Crystal & Symmetry & Case & Theory & Remark & Result \\
\hline
La4MnOS6 & P6_3mc, No. 186 & F-for-O substitution, 1-in-4 replacement & r2SCAN+rVV10 & not the ground state & substitutional energy 0.8 eV \\
SrCoSeO6 & P312, No. 149 & neutral Li interstitial defect, 27-atom host supercell & SOGGA & - & DOS near EF (about ±0.4 eV) 0.376 states/eV per atom; spin polarization near the Fermi level -62.00 %; net μ_spin per cell 2.001 μB; highest spin magnetic moment among all atomic sites 0.473 μB \\
Mg2HfSnO6 & R3 & Lu substituting for Hf, 1 in 4 & r2SCAN-L & - & net μ_spin per cell 1 μB; highest spin magnetic moment among all atomic sites 0.088 μB \\
ZrFeNiSi2 & I-4m2 & (100) surface, 5.6 Å film & DFT (PBEsol) & - & net magnetization 0.1 μB/atom \\
Pt2AgIrCu4Al12 & Cm, No. 8 & - & hybrid DFT (HSE06) & - & ΔHf -0.5 eV per atom \\
Mg4IrRh3 & R-3m & (10-10) surface, 5.0 Å film & DFT (r2SCAN) & - & average nearest-neighbour interatomic distance 2.562 Å; extent of the slab's atomic coordinates along the surface normal 5.109 Å; smallest interatomic separation 2.510 Å \\
(001) UGeO4 surface & I4_1/a, No. 88 & slab thickness = 5.5 Å & DFT (PBEsol) & - & average nearest-neighbour interatomic distance 1.858 Å; extent of the slab's atomic coordinates along the surface normal 4.436 Å; smallest interatomic separation 1.767 Å \\
InPd4BiSb2 & Imm2, No. 44 & - & DFT (r2SCAN) & - & average distance between Bi and its 6 nearest neighbours 2.818 Å \\
ordered Sb2Se1.5Te1.5 & Cm, No. 8 & sheet, layer number N = 1 & r2SCAN+D3(BJ) & - & ΔHf -0.2 eV per atom \\
(010) BiMnSe3 surface & P2_1/m, No. 11 & slab thickness = 3.6 Å & DFT (PBEsol) & doubtful & DOS near EF (about ±0.2 eV) 0.428 states/eV per atom; spin polarization near the Fermi level 15.99 % \\
HfZr4NbN6 & P3m1, No. 156 & O-for-N substitution (site 5 of 6), 1-in-18 replacement & r2SCAN+D3(BJ) & - & DOS near EF (about ±0.4 eV) 0.329 states/eV per atom \\
(100) FeCo8 surface & I4/mmm, No. 139 & slab thickness = 14.8 Å & DFT (PBEsol) & - & net magnetization 1.7 μB/atom \\